Computed values

* tetragonal BaRaTe$_6$ (space group P-4, No. 81): DFT-HSE06 (remark: doubtful: it includes the strain energy of another functional's geometry) energy of mixing from RaTe3 and BaTe3 in the P-421m structure 0.340 meV/atom